Simulation summary

One HF molecule in hydrogenated a-C containing 36 atom % H (C96H54 supercell) (one cell's permeation bottleneck, inside a ring of 27 C, center 1.53 Å from the nearest original glass atom position, tightest contact 1.69 Å from H to H) was studied in transition-state theory on r²SCAN+rVV10 (remark: not checked against measurements; the glass is a bond-switching model; uncertain by an order of magnitude or more; a real film may be far more permeable), where its log10(P in mol/m/s/Pa) for the given cell, dilute-gas regime, 200 °C equals -22.0 and its log10(P in mol/m/s/Pa) for the given cell, dilute-gas regime, 400 °C equals -19.8.
The reaction Ru(EtCp)2 → Ru(EtCp)* + EtCp* (Ru(EtCp)2 = bis(ethylcyclopentadienyl)ruthenium) at a full inhibitor layer of 3-hexyne (bound by hexyne → C6H9* + ½ H2; 3.4 per nm²) on clean W(110) (1.48 nm² supercell, gas pressure 10 Pa) was studied in transition-state theory on rev-vdW-DF2//r²SCAN+rVV10 (remark: not checked against measurements; from a constrained structure, not a true saddle; its electronic state is in doubt; the final products' energy is unknown; with estimated vibrations), where its log10 of the site-normalized net reaction rate in s⁻¹ at 150 °C, with competing channels neglected equals -99.5, its log10 of the site-normalized net reaction rate in s⁻¹ at 250 °C, with competing channels neglected equals -80.9 and its log10 of the site-normalized net reaction rate in s⁻¹ at 350 °C, with competing channels neglected equals -68.1.
An O atom (bonded to 1 In, 1 Ga and 1 Zn at 1.82 to 2.08 Å) in a-InGaZnO (In:Ga:Zn = 1:3:2) (quenched sample no. 5, free of defects) was studied in LAK on r²SCAN geometries (remark: such values missed their lab check; a learned potential made the glass), where its C_Q(¹⁷O) equals 5.07 MHz.
Within transition-state theory on r²SCAN-D4//PBE0-D3(BJ), the gas-phase reaction TeH(hmds) → Te + SiMe3(NHSiMe3) (hmds: bis(trimethylsilyl)amido) (remark: not checked against measurements; the products need a change of spin) is found to have a log10 k_uni (s⁻¹) in the high-pressure limit at 200 °C of -1.4, a log10 k_uni (s⁻¹) in the high-pressure limit at 300 °C of 1.2 and a log10 k_uni (s⁻¹) in the high-pressure limit at 400 °C of 2.9.
the gas-phase dissociative ionization e⁻ + Mo(allyl)(CO)2 → Mo(allyl)(CO)⁺ + CO + 2 e⁻ was studied in B2GP-PLYP-D3(BJ)//ωB97X-D3(BJ) (remark: not checked against measurements; a ground state's spin is unsure), where its thermochemical threshold E_th(0 K) equals 8.59 eV.
Within transition-state theory on optB88-vdW//r²SCAN+rVV10, the reaction Si-H* + Mo(MeCp)(CO)2(NO) → Si-Mo(CO)2(NO)* + MeCpH (Mo(MeCp)(CO)2(NO) = dicarbonyl(methylcyclopentadienyl)(nitrosyl)molybdenum) on silicon (100) surface, 2×1 dimer reconstruction, with one hydrogen atom on each dimer atom (1.18 nm² supercell, gas pressure 10 Pa) (remark: r2SCAN+rVV10 missed its lab check on sticking probabilities; with estimated vibrations) is found to have a log k (base 10, k in s⁻¹) for the surface reaction from the adsorbed state at 250 °C of -7.1.
Within transition-state theory on ωB97M-V//r²SCAN+rVV10, the reaction C3H9OSi* + H* → C3H10OSi at a full inhibitor layer of (dimethylamino)trimethylsilane (bound by SiMe3(NMe2) + H* → SiC3H9* + C2H7N; 3.4 per nm²) on amorphous InGaZnO4 with 6.9 OH per nm² (1.16 nm² cell) (remark: r2SCAN+rVV10 missed its lab check on layers' densities and losses; one patch of a glass that a learned potential made; the saddle may be that of another motion; the slab has a lower form) is found to have an Arrhenius activation energy of the forward reaction at 250 °C of 1.59 eV, a log10 of the first-order rate constant of the forward reaction in s⁻¹ at 250 °C of -1.9 and a common logarithm of the rate coefficient for the reverse process (per second) at 250 °C of 10.7.
Within rev-vdW-DF2, Si-terminated IrSi(011) slab (axes b < a < c) carrying adsorbed SiI3 (remark: this method missed its lab check; some starts fell apart, so it may be short-lived) is found to have an energy of formation from HI(g), SiH4(g) and H2(g) of -4.09 eV.
An In atom (neighbours O at 2.08, 2.18, 2.19 and 2.22 Å; H at 1.76 Å; nearest metal In at 3.30 Å; 1.76 Å from the defect) at interstitial H (charge -1; as H on metal; nearest metals In at 1.8 Å, In at 2.0 Å, Ga at 2.8 Å, In at 3.1 Å and Zn at 3.2 Å) in a-InGaZnO (In:Ga:Zn = 2:2:1) was studied in LAK on r²SCAN geometries (remark: such values missed their lab check, which had only other elements; a learned potential made the glass; usually not the lowest form at this charge; the sign means little, as η is near 1), where its ¹¹⁵In quadrupolar coupling constant C_Q equals 355 MHz and its quadrupole asymmetry parameter η equals 0.94.
ZrO2 in the tetragonal P42/nmc structure with Ta replacing 3.12% of the cations and N replacing 1.56% of the anions (relaxed lattice parameters and positions (zero stress), one Zr31TaO63N SQS, no configurational averaging) was studied in r²SCAN+rVV10 (remark: not checked against measurements), where its average high-frequency dielectric constant ε_∞ equals 5.17.
Within DFT-r2SCAN, nonpolar orthorhombic Pbcn ZrO2 co-doped with 6.25% Sc on the cation sublattice and 3.12% F on the anion sublattice (relaxed lattice parameters and positions (zero stress), one Zr30Sc2O62F2 SQS, no configurational averaging) (remark: not checked against measurements) is found to have a smallest of the three pseudocubic lattice parameters of 4.985 Å, a b_pc (a_pc ≤ b_pc ≤ c_pc) of 5.236 Å and a longest pseudocubic lattice constant of 5.721 Å.
Zr vacancy in ZrSi (space group Cmcm) was studied in PBEsol + dilute-defect thermodynamics (remark: the same calculation in r2SCAN missed its lab check on diffusion in compounds), where its effective defect formation energy E_f,eff from the local Arrhenius slope of concentration at 300 °C, stoichiometric compound equals 2.44 eV, its apparent activation energy of defect formation at 300 °C for a 0.2 at.% Si excess equals 0.96 eV and its apparent activation energy of defect formation at 300 °C for a 0.2 at.% Zr excess equals 4.88 eV.
Within binary-encounter-Bethe (BEB) theory on Hartree-Fock orbitals with an ωB97M-V threshold, gaseous HfBr (name: hafnium monobromide) (remark: not checked against measurements; its ionization threshold is unsure; Hartree-Fock's electronic state may differ from DFT's) is found to have a total electron ionization (EI) cross-section maximum of 9.92 Å² and an energy of the electron-impact ionisation cross-section maximum of 52 eV.
C2H5* dissociation to CH3CH* + H* at the (111) surface of molybdenum was studied in harmonic transition-state theory on r²SCAN+rVV10//rev-vdW-DF2 (remark: the same calculation in rev-vdW-DF2 missed its lab check on barriers), where its log10 of the forward rate coefficient in s⁻¹ at 200 °C equals 5.6, its log10 of the forward rate coefficient in s⁻¹ at 300 °C equals 6.9, its log10 of the forward rate coefficient in s⁻¹ at 400 °C equals 7.8 and its 300 °C reverse rate constant per site at unit coverages, log10(k/s⁻¹) equals 5.5.
the surface reaction RhH(PF3)3(a) → RhH(PF3)2(a) + PF3(a) on Si-terminated MnP-structured RhSi(011) (axes b < a < c) was studied in harmonic transition-state theory on rev-vdW-DF2 (remark: this method missed its lab check on barriers), where its log10 of the forward rate coefficient in s⁻¹ at 200 °C equals 8.8, its log10 of the forward rate coefficient in s⁻¹ at 300 °C equals 9.4, its log10 of the forward rate coefficient in s⁻¹ at 400 °C equals 9.8 and its 300 °C reverse rate constant per site at unit coverages, log10(k/s⁻¹) equals 4.6.
the reaction [Fe(C3H4N2)(H2O)5]³⁺ + C3H4N2 ⇌ [Fe(C3H4N2)2(H2O)4]³⁺ + H2O in aqueous solution (ligand, in any protonation state: pyrazole) was studied in r²SCAN-D4/SMD//B3LYP-D4 with no outer waters (remark: the same calculation in ωB97M-V/SMD missed its lab check; the method's mean absolute error on like measurements is 8.8 log units), where its log10 of the complex formation constant at 25 °C equals 3.5.